crystal; space group; theory; result
Ga3Zn4CuSr2; P-4m2, tetragonal; r2SCAN; "unscreened free-electron (Drude) plasma energy 5.01 eV; minimum Drude plasma frequency over polarization directions 4.30 eV; lowest bulk plasmon energy 11.98 eV; negative of the ratio of the real to the imaginary part of the permittivity at 633 nm 0.28; absorptance averaged over the solar spectrum in the opaque limit 34 %; visible light transmission (VLT) through a 10 nm film 23 %"
Rh6EuSi4; P-6m2, hexagonal; r2SCAN; "unscreened free-electron (Drude) plasma energy 3.04 eV; minimum Drude plasma frequency over polarization directions 2.95 eV; lowest bulk plasmon energy 18.51 eV; absorptance averaged over the solar spectrum in the opaque limit 45 %; visible light transmission (VLT) through a 10 nm film 21 %; hyperbolic spectral bandwidth Δ(ħω) 0.00 eV"
Pt2RhCo; Cmmm, orthorhombic; r2SCAN; "unscreened free-electron (Drude) plasma energy 7.06 eV; minimum Drude plasma frequency over polarization directions 6.53 eV; negative of the ratio of the real to the imaginary part of the permittivity at 633 nm 0.78; absorptance averaged over the solar spectrum in the opaque limit 24 %; visible light transmission (VLT) through a 10 nm film 15 %; hyperbolic spectral bandwidth Δ(ħω) 0.00 eV"
La4PTe2Se; P2/m, monoclinic; r2SCAN+rVV10; "unscreened free-electron (Drude) plasma energy 2.88 eV; minimum Drude plasma frequency over polarization directions 2.35 eV; lowest bulk plasmon energy 13.75 eV; absorptance averaged over the solar spectrum in the opaque limit 58 %; visible light transmission (VLT) through a 10 nm film 73 %; hyperbolic spectral bandwidth Δ(ħω) 0.12 eV"
D022 Pd3V; I4/mmm, tetragonal; r2SCAN; "unscreened free-electron (Drude) plasma energy 4.31 eV; minimum Drude plasma frequency over polarization directions 3.14 eV; lowest bulk plasmon energy 9.12 eV; negative of the ratio of the real to the imaginary part of the permittivity at 633 nm 0.19; absorptance averaged over the solar spectrum in the opaque limit 33 %; visible light transmission (VLT) through a 10 nm film 16 %"
SrPdCu4; F-43m; r2SCAN; "unscreened free-electron (Drude) plasma energy 4.51 eV; lowest bulk plasmon energy 9.61 eV; interband absorption edge 0.42 eV; negative of the ratio of the real to the imaginary part of the permittivity at 633 nm 0.68; absorptance averaged over the solar spectrum in the opaque limit 35 %; visible light transmission (VLT) through a 10 nm film 32 %"
Y4AsP3; Cmmm, orthorhombic; r2SCAN; "unscreened free-electron (Drude) plasma energy 1.64 eV; lowest bulk plasmon energy 10.94 eV; absorptance averaged over the solar spectrum in the opaque limit 63 %; visible light transmission (VLT) through a 10 nm film 41 %; hyperbolic spectral bandwidth Δ(ħω) 0.00 eV; average interband dielectric loss factor ε″ over the 800–2500 nm band 6.1"
Ga2Ni4ZrHf; P-6m2, hexagonal; r2SCAN; "unscreened free-electron (Drude) plasma energy 4.46 eV; minimum Drude plasma frequency over polarization directions 3.46 eV; lowest bulk plasmon energy 15.05 eV; absorptance averaged over the solar spectrum in the opaque limit 48 %; visible light transmission (VLT) through a 10 nm film 30 %; hyperbolic spectral bandwidth Δ(ħω) 0.00 eV"
Ca6Ag5; Immm; r2SCAN; "unscreened free-electron (Drude) plasma energy 4.02 eV; minimum Drude plasma frequency over polarization directions 3.56 eV; lowest bulk plasmon energy 7.15 eV; negative of the ratio of the real to the imaginary part of the permittivity at 633 nm 1.3; absorptance averaged over the solar spectrum in the opaque limit 27 %; visible light transmission (VLT) through a 10 nm film 52 %"
Ti2WCo; P4/mmm; r2SCAN; "unscreened free-electron (Drude) plasma energy 4.98 eV; minimum Drude plasma frequency over polarization directions 3.72 eV; lowest bulk plasmon energy 14.65 eV; absorptance averaged over the solar spectrum in the opaque limit 39 %; visible light transmission (VLT) through a 10 nm film 19 %; hyperbolic spectral bandwidth Δ(ħω) 0.00 eV"
C15b Laves phase SnCu4Mg; -; r2SCAN; "unscreened free-electron (Drude) plasma energy 4.27 eV; lowest bulk plasmon energy 13.67 eV; interband absorption edge 0.61 eV; negative of the ratio of the real to the imaginary part of the permittivity at 633 nm 0.72; absorptance averaged over the solar spectrum in the opaque limit 33 %; visible light transmission (VLT) through a 10 nm film 14 %"
Sc4HfNi5; P4/mmm; r2SCAN; "unscreened free-electron (Drude) plasma energy 5.65 eV; minimum Drude plasma frequency over polarization directions 5.16 eV; lowest bulk plasmon energy 13.62 eV; absorptance averaged over the solar spectrum in the opaque limit 42 %; visible light transmission (VLT) through a 10 nm film 45 %; hyperbolic spectral bandwidth Δ(ħω) 0.00 eV"